## α-cristobalite SiO2(101) with a single-silanol density of 4.9 nm⁻², reaction O-Al(acac)2* + H2O + H2O → O-Al(OH)(acac)* + Hacac + H2O (co-reactant's ligand exchange; following O-H* + Al(acac)3 → O-Al(acac)2* + Hacac; the grafted Al is bonded to one O of the surface), periodic cell with a 1.63 nm² cross section
r2SCAN+rVV10 results
remark: not checked against measurements
joint adsorption energy of both molecules before reaction, negative if bound: -1.05 eV
E(separated products) − E(separated reactants): 0.96 eV
overall reaction energy at the most favourable site found (isolated reactants → isolated products): 0.66 eV
E(adsorbed products before desorption) − E(separated reactants): -0.36 eV
combined desorption energy of both gaseous products: 1.32 eV